Simulation summary

alpha-quartz SiO₂, Oᵢ-Oᵢ complex, charge +1, spin 1/2, about C2 symmetry, nucleus: O with 2 Si at 1.64 Å, 2.08 Å from the atom with the most spin, mean of 2 alike
functional: r2SCAN on HSE06 geometries
remark: in a test radical the isotropic part was over 25% off the all-electron value
a_iso(¹⁷O): 2.27 MHz
¹⁷O axial hyperfine parameter b with A∥ = a + 2b: 3.32 MHz

gas-phase reaction ZnEt2(SMe2) → ZnEt2 + Me2S
functional: ωB97M-V//PBE0-D3(BJ)
remark: not checked against measurements
enthalpy of bond dissociation at 298 K: 28.9 kJ/mol
Gibbs free energy of reaction at 298 K and 1 bar: -19 kJ/mol
Gibbs free energy of reaction at 500 K and 1 bar: -54 kJ/mol
Gibbs free energy of reaction at 700 K and 1 bar: -88 kJ/mol

gaseous SiH3(SMe), name: (methanethiolato)silane
functional: PBE0-D3(BJ)//ωB97X-D3(BJ)
remark: not checked against measurements; the ion is at best metastable
EA_ad (anion is a loosely bound fragment complex): -0.09 eV
anion vertical detachment energy (anion consists of loosely bound fragments): 3.16 eV

Mo in #229, substitutional In on the Mo site at the 1/2⟨111⟩ screw dislocation, 1/2⟨111⟩ dislocation, line along ⟨111⟩, one defect every 8.1 Å along the dislocation
functional: DFT-PBEsol
shortest bond length of In at the dislocation core: 2.71 angstrom
q_Löwdin(In) at the dislocation core: -0.80 e
distance of the lowest-energy site from the dislocation core centre: 1.6 angstrom
percentage excess in Voronoi volume at its preferred site in the pristine core: 3.3 %

gas-phase dissociative electron attachment e⁻ + TiCl3(OPh) → TiCl3 + OPh⁻
functional: B2GP-PLYP-D3(BJ)//ωB97X-D3(BJ)
remark: not checked against measurements
thermodynamic threshold (T = 0 K): 1.30 eV

dissociation of adsorbed RuO₄ into RuO₃* and O* on Al-terminated RuAl(100)
functional: harmonic transition-state theory on optB88-vdW//rev-vdW-DF2
remark: the same calculation in rev-vdW-DF2 missed its lab check on barriers; the barrier may be too low, as DFT didn't follow the whole path
log₁₀(k_−1/s⁻¹), reverse step, per site with θ = 1 for each reacting adsorbate, T = 300 °C: 5.0
reactive sticking coefficient at 300 °C (log10): 0.0

amorphous In-Ga-Zn oxide (In:Ga:Zn = 1:1:4), 14 O atoms (those within 4 Å of the defect) at an O vacancy (charge 0; the missing O was bonded to 4 Zn; nearest metals Zn at 1.7 Å, Zn at 1.8 Å, Zn at 2.0 Å, Zn at 2.1 Å and Zn at 2.8 Å)
functional: DFT-r2SCAN
remark: not checked against measurements; a learned potential made the glass
average initial-state O 1s core-level binding energy shift relative to the same atoms in the defect-free structure: 0.02 eV

amorphous InGaZnO₄ (a-InGaZnO₄), O atom (bonded to 4 In; 3.59 Å from the defect) at an O vacancy (charge 0; the missing O was bonded to 1 In and 2 Zn; nearest metals Zn at 1.9 Å, In at 1.9 Å, Zn at 2.3 Å, Ga at 2.8 Å and Ga at 3.0 Å)
functional: LAK on r2SCAN geometries
remark: such values missed their lab check; a learned potential made the glass
oxygen-17 quadrupolar coupling C_Q: 3.35 MHz

Si(111), with one OH on each top Si atom, etch step (*Si)3Si(OH) + HBr(g) → (*Si)3SiBr + H2O(g) (HBr replacing OH), 1.15 nm² cell
functional: r2SCAN+rVV10
remark: this method missed its lab check on barriers; a higher saddle may lie on the way; the saddle covers only a later part of the step; the saddle covers only part of the step
backward barrier from the surface-bound products: 0.45 eV

substitutional C on the O site in the W(001)/orthorhombic Hf₀.₅Zr₀.₅O₂/W(001) stack, electrode termination layer at interface 1, bonded to 2 Hf and 1 W atoms, sheet density 7.5×10¹³/cm²
functional: DFT-HSE06
remark: one site in one model; the defect moves or rebonds away from this site
net Bader charge of the C atom: -1.80 e

polar orthorhombic ZrO₂ with both Sn substitution (3.12% of cation sites) and uncompensated O-site vacancies (1.56% of O sites), fully relaxed, single Zr₃₁SnO₆₃ SQS
functional: DFT-r2SCAN
remark: not checked against measurements
mean static relative permittivity at constant strain: 26.4
mean high-frequency relative permittivity: 5.12
static dielectric constant along the long a axis at fixed strain: 22.3
static relative permittivity εr along the b axis at constant strain: 28.0
εcc(0) at fixed strain, c being the polar axis: 28.8

Nb1 P1 Zr1 in #62, crystal structure from r2SCAN, cell edges b, a, c in order of increasing length
functional: r2SCAN+SOC + Boltzmann transport with a constant mean free path
remark: the same calculation in r2SCAN missed its lab check
nH(295 K) from the magnitude of the mean Hall coefficient: 1.47 ×10²² cm⁻³
Hall mobility per nanometre of carrier mean free path (T = 295 K): 2.11 cm²/(V s)